Computed values

Calculations on the (131) IrBaAs₂ surface (Cmcm) with DFT-PBEsol yield a surface energy per unit area of 0.76 J/m2.

Calculations on La₄Si₄O₁₃ (P-1) with DFT (r2SCAN) yield a V/N of 13.7 A^3/atom.

Calculations on the (110) Ir₂PtO₆ surface (P4₂/mnm) with DFT (r2SCAN) yield a work function φ of 6.36 eV.

Calculations on Fe3NiP3 (Pnma) with DFT (r2SCAN) yield an E_form of -0.37 eV per atom.

With DFT (r2SCAN), we obtain for Zr₅Ge₃Te (C2/c) a V/N of 20.3 A^3/atom.

Calculations on SrCdB8O14 (Pm) with r2SCAN+U, scaled to measurement yield a r2SCAN+U-derived photon energy of Mn(II) emission of 2.34 eV.

Calculations on BaZnPO₄F (P2₁/c) with DFT (r2SCAN) yield a bulk modulus K of 58 GPa.

With hybrid DFT (HSE06), we obtain for MgGe(BO3)2 (R-3) a calculated E_g^dir of 6.75 eV and a calculated band gap including spin-orbit coupling of 6.59 eV.

Calculations on the (221) NiSc₂Ge₆ surface (C2/m) (non-spin-polarized) with r2SCAN+rVV10 yield a surface energy per unit area of 1.35 J/m2.

Calculations on WSn₃Se₅ (Pc) with HSE06+D3 yield a V/N of 23.6 A^3/atom.

With DFT (r2SCAN), we obtain for Sn₄AlCu₃Ir₂Hf₅ (C2) a calculated E_gap of 0.35 eV.

Calculations on an oxygen vacancy (V_O) in fergusonite NbYO₄ with r2SCAN, against HSE06's band edges yield an O vacancy donor level below the CBM of 1.41 eV, a depth of the defect's deepest level from the nearer band edge of 1.96 eV and an acceptor ionization energy of 4.65 eV.

With DFT (r2SCAN), we obtain for OsRe₂MoZr₂ (Cmcm) a modulus of elasticity in shear of 60 GPa and a modulus of elasticity of 168 GPa.

With DFT (r2SCAN), we obtain for YIr2O6 (C2/m) a net magnetization of 0.00 Bohr magnetons per atom.

With hybrid DFT (HSE06), we obtain for Fe₂₄PoS₄₇ (Pm) a calculated E_gap of 2.10 eV.

With DFT (r2SCAN), we obtain for the (001) SnGa₄Ni₄ surface (P4/nmm) (non-spin-polarized) a work function φ of 4.57 eV.

Calculations on TiS (R3m) with r2SCAN+rVV10 yield an energy per unit area required to peel a layer from the bulk of 29.1 meV/Å² and an exfoliation energy per unit area without the van der Waals term of 7.7 meV/Å².

Calculations on TcPtP₈F₂₄ (P-43m) with DFT (r2SCAN) yield a V/N of 17.0 A^3/atom.

With DFT (r2SCAN), we obtain for Zn₃Ir₃Co₂ (P-6m2) a bulk modulus K of 214 GPa.

Calculations on hydrogen in an interstitial position (Hᵢ) in WBSeS₂ (R3m) with the study of a defect (r2SCAN+rVV10, against HSE06's band edges) yield an energy of formation of the defect with the Fermi energy at the gap centre, in the growth limit that favours it of 2.31 eV.

Calculations on Ti₄MgN₅ (I4/m) with DFT (r2SCAN) yield a modulus of elasticity in shear of 205 GPa and a modulus of elasticity of 491 GPa.

Calculations on Fe₄ZrP₂ (P4₂/mnm) with DFT (r2SCAN) yield a highest magnetic moment on any atom of 2.46 μB, a saturation magnetization of 1.22 T, an absolute value of the spin polarization at E_F of 44 % and a magnetic energy difference ΔE = E_other − E_FM (lowest-energy other order) of 36 meV per magnetic atom.

Calculations on the (100) SnAg₂BaS₄ surface (I222) with the study of adsorption in HSE06+D4 (starting from r2SCAN+rVV10's structures) yield a HSE06-D4 E_ad of S of 0.50 eV.

With DFT (r2SCAN), we obtain for LaI₂Cl (I4/m) a V/N of 39.0 A^3/atom.